DFT results

## Au4In3Sb2Sn3 (space group #160), +1% biaxial strain in (0001), no Poisson relaxation
optB88-vdW results
electronic DOS in a window of about ±0.4 eV centered on the Fermi energy: 0.445 states/eV per atom

## ordered Zr2.5Ti0.5GaC (space group #38)
SCAN+rVV10 results
E_f: -0.80 eV/atom

## Al4PtRu3 (space group #166)
r2SCAN+rVV10 results
remark: doubtful: it includes the strain energy of another functional's geometry
E_f: -0.90 eV/atom

## Cl6Ge2Pb (space group #12), -2% axial strain in the [100] direction
r2SCAN+rVV10 results
cell volume per atom: 31.1 Å^3/atom

## RuPt2AgCu4 (space group R-3m)
r2SCAN meta-GGA results
E_f: 0.05 eV/atom

## BiIn2Se (space group #166), same cell size and shape as In2BiTe
r2SCAN meta-GGA results
θ_D^el: 133.4 K

## GaN4Sc2Y (space group #1), ordered Cm structure with 54% unlike-atom pairs
DFT (PBEsol) results
remark: doubtful: it relaxed to a cell whose proportions differ from the given one's by over 8%
cell volume per atom: 11.7 Å^3/atom

## RuScZn5 (space group #123), +2.4% biaxial strain in (001), no Poisson relaxation
DFT (PBEsol) results
calculated band gap: 0.00 eV

## AgAuCu2 (space group #123)
DFT-LDA results
cell volume per atom: 13.7 Å^3/atom

## Mn2Pt3Au3 (space group Pmmm)
vdW-DF-cx results
net spin moment: 1.15 Bohr magnetons per atom

## CuInMn2 (space group #216)
DFT (PBEsol) results
electronic DOS in a window of about ±0.2 eV centered on the Fermi energy: 0.598 states/eV per atom
average electron speed at the Fermi level: 2.895 10⁵ m/s
spin polarisation near the Fermi level: -19.28 %
maximum atom-resolved spin moment: 3.234 μB

## O9PbTa7 (space group #123)
DFT-LDA results
remark: doubtful: it includes the strain energy of another functional's geometry
E_f: -2.38 eV/atom

## Sc4CoCu3 (space group Pmm2)
PET-OMat-S (machine-learned potential) results
E_f: -0.26 eV/atom

## Ru8Si (space group I4/mmm), +2.4% uniaxial strain along [110], other dimensions held
r2SCAN meta-GGA results
electronic DOS in a window of about ±0.2 eV centered on the Fermi energy: 0.913 states/eV per atom
uniaxial stress (tension positive): 10.37 GPa

## ordered AlAs0.75Sb0.25 (space group #160)
HSE06 hybrid DFT results
calculated band gap: 1.26 eV

## BiSbTe (space group #62)
PET-MAD-S 1.6 (machine-learned potential) results
remark: without LO-TO splitting
top zone-centre optical mode: 165 cm⁻¹